Within PBE+U, CsBe₃NiF₉ (P6̄c2) is found to have a largest single-site spin moment (m_max) of 1.860 μB. MoVS₄ (P6̄m2) was studied in DFT (LDA), where its density of states within about 0.2 eV of the Fermi energy equals 0.514 states/eV per atom and its largest single-site spin moment (m_max) equals 0.002 μB.